Computed values

We ran r²SCAN + spin-orbit coupling on holes in Ag2TeF6 (space group P42/mnm) and found that its Seebeck coefficient S at T = 300 K and doping concentration 1e+18 cm⁻³ is 690 uV/K, its Seebeck coefficient S at T = 300 K and doping concentration 1e+19 cm⁻³ is 492 uV/K, its Seebeck coefficient S at T = 300 K and doping concentration 1e+20 cm⁻³ is 293 uV/K and its Seebeck coefficient S at T = 300 K and doping concentration 1e+21 cm⁻³ is 97 uV/K.
When mobile holes (h⁺) in hexagonal Ca₃Rh(CN)₃ (space group P6₃/m, #176) is calculated with r²SCAN + spin-orbit coupling (remark: The undoped crystal's own electrons and holes change the coefficient by 10 μV/K or more up to 10¹⁸ per cm³ at 600 K and up to 10¹⁹ at 900 K, and the second set's often at heavier doping and lower temperature too. Those values, of which some even have their sign reversed, hang on the gap, and on giving electrons and holes the same relaxation time. r2SCAN usually makes a gap too narrow. HSE06 gives these bands a gap of 1.29 eV), the Seebeck coefficient S at T = 300 K and doping concentration 1e+18 cm⁻³ is 772 uV/K, the Seebeck coefficient S at T = 300 K and doping concentration 1e+19 cm⁻³ is 573 uV/K, the Seebeck coefficient S at T = 300 K and doping concentration 1e+20 cm⁻³ is 375 uV/K and the Seebeck coefficient S at T = 300 K and doping concentration 1e+21 cm⁻³ is 178 uV/K.
We ran r²SCAN + spin-orbit coupling on mobile holes (h⁺) in rhombohedral NaHoS₂ (space group R3̄m, #166) and found that its Seebeck coefficient S at T = 300 K and doping concentration 1e+18 cm⁻³ is 519 uV/K, its Seebeck coefficient S at T = 300 K and doping concentration 1e+19 cm⁻³ is 326 uV/K, its Seebeck coefficient S at T = 300 K and doping concentration 1e+20 cm⁻³ is 173 uV/K and its Seebeck coefficient S at T = 300 K and doping concentration 1e+21 cm⁻³ is 88 uV/K.
When electrons in Ga2Se3 (space group I41md) is calculated with r²SCAN + spin-orbit coupling, the Seebeck coefficient S at T = 300 K and doping concentration 1e+18 cm⁻³ is -522 uV/K, the Seebeck coefficient S at T = 300 K and doping concentration 1e+19 cm⁻³ is -326 uV/K, the Seebeck coefficient S at T = 300 K and doping concentration 1e+20 cm⁻³ is -147 uV/K and the Seebeck coefficient S at T = 300 K and doping concentration 1e+21 cm⁻³ is -48 uV/K.
We ran r²SCAN + spin-orbit coupling on mobile holes (h⁺) in orthorhombic CaBi₂O₄ (space group Imma, #74) and found that its Seebeck coefficient S at T = 300 K and doping concentration 1e+18 cm⁻³ is 626 uV/K, its Seebeck coefficient S at T = 300 K and doping concentration 1e+19 cm⁻³ is 428 uV/K, its Seebeck coefficient S at T = 300 K and doping concentration 1e+20 cm⁻³ is 236 uV/K and its Seebeck coefficient S at T = 300 K and doping concentration 1e+21 cm⁻³ is 77 uV/K.
When mobile holes (h⁺) in triclinic Rb₂AgAsS₄ (space group P1̄, #2) is calculated with r²SCAN + spin-orbit coupling, the Seebeck coefficient S at T = 300 K and doping concentration 1e+18 cm⁻³ is 664 uV/K, the Seebeck coefficient S at T = 300 K and doping concentration 1e+19 cm⁻³ is 466 uV/K, the Seebeck coefficient S at T = 300 K and doping concentration 1e+20 cm⁻³ is 272 uV/K and the Seebeck coefficient S at T = 300 K and doping concentration 1e+21 cm⁻³ is 99 uV/K.
We ran r²SCAN + spin-orbit coupling on electron transport in triclinic CdC₂O₂N₂H₆I₂ (space group P1̄, #2) and found that its Seebeck coefficient S at T = 300 K and doping concentration 1e+18 cm⁻³ is -607 uV/K, its Seebeck coefficient S at T = 300 K and doping concentration 1e+19 cm⁻³ is -409 uV/K, its Seebeck coefficient S at T = 300 K and doping concentration 1e+20 cm⁻³ is -214 uV/K and its Seebeck coefficient S at T = 300 K and doping concentration 1e+21 cm⁻³ is -59 uV/K.
When electrons in BiGaRh2S6 (space group P21/m) is calculated with r²SCAN + spin-orbit coupling (remark: The undoped crystal's own electrons and holes change the coefficient by 10 μV/K or more up to 10¹⁸ per cm³ at 600 K and up to 10¹⁹ at 900 K, and the second set's often at heavier doping and lower temperature too. Those values hang on the gap, and on giving electrons and holes the same relaxation time. r2SCAN usually makes a gap too narrow. HSE06 gives these bands a gap of 1.55 eV), the Seebeck coefficient S at T = 300 K and doping concentration 1e+18 cm⁻³ is -604 uV/K, the Seebeck coefficient S at T = 300 K and doping concentration 1e+19 cm⁻³ is -405 uV/K, the Seebeck coefficient S at T = 300 K and doping concentration 1e+20 cm⁻³ is -209 uV/K and the Seebeck coefficient S at T = 300 K and doping concentration 1e+21 cm⁻³ is -50 uV/K.
We ran HSE06 hybrid DFT on electrons in DySI (space group Pmmn) and found that its Seebeck coefficient S at T = 300 K and doping concentration 1e+18 cm⁻³ is -612 uV/K, its Seebeck coefficient S at T = 300 K and doping concentration 1e+19 cm⁻³ is -418 uV/K, its Seebeck coefficient S at T = 300 K and doping concentration 1e+20 cm⁻³ is -250 uV/K and its Seebeck coefficient S at T = 300 K and doping concentration 1e+21 cm⁻³ is -112 uV/K.
When mobile holes (h⁺) in tetragonal ErNiBC (space group P4/nmm, #129) is calculated with r²SCAN + spin-orbit coupling (remark: The undoped crystal's own electrons and holes change the coefficient by 10 μV/K or more up to 10²¹ per cm³ at 300 K, up to 10²¹ at 600 K and up to 10²¹ at 900 K, and the second set's often at heavier doping and lower temperature too. Those values, of which some even have their sign reversed, hang on the overlap, and on giving electrons and holes the same relaxation time. r2SCAN can close a real gap), the Seebeck coefficient S at T = 300 K and doping concentration 1e+18 cm⁻³ is -2 uV/K, the Seebeck coefficient S at T = 300 K and doping concentration 1e+19 cm⁻³ is -2 uV/K, the Seebeck coefficient S at T = 300 K and doping concentration 1e+20 cm⁻³ is -3 uV/K and the Seebeck coefficient S at T = 300 K and doping concentration 1e+21 cm⁻³ is -4 uV/K.
When mobile holes (h⁺) in tetragonal CdIn₂SnAs₄ (space group I4̄2m, #121) is calculated with r²SCAN + spin-orbit coupling (remark: The undoped crystal's own electrons and holes change the coefficient by 10 μV/K or more up to 10¹⁹ per cm³ at 300 K, up to 10¹⁹ at 600 K and up to 10²⁰ at 900 K, and the second set's often at heavier doping and lower temperature too. Those values, of which some even have their sign reversed, hang on the gap, and on giving electrons and holes the same relaxation time. r2SCAN usually makes a gap too narrow. HSE06 gives these bands a gap of 0.30 eV), the Seebeck coefficient S at T = 300 K and doping concentration 1e+18 cm⁻³ is 28 uV/K, the Seebeck coefficient S at T = 300 K and doping concentration 1e+19 cm⁻³ is 219 uV/K, the Seebeck coefficient S at T = 300 K and doping concentration 1e+20 cm⁻³ is 102 uV/K and the Seebeck coefficient S at T = 300 K and doping concentration 1e+21 cm⁻³ is 42 uV/K.
We ran HSE06 + spin-orbit coupling on electron transport in trigonal Sb₄SiTe₇ (space group P3̄m1, #164) and found that its Seebeck coefficient S at T = 300 K and doping concentration 1e+18 cm⁻³ is -216 uV/K, its Seebeck coefficient S at T = 300 K and doping concentration 1e+19 cm⁻³ is -128 uV/K and its Seebeck coefficient S at T = 300 K and doping concentration 1e+20 cm⁻³ is -57 uV/K.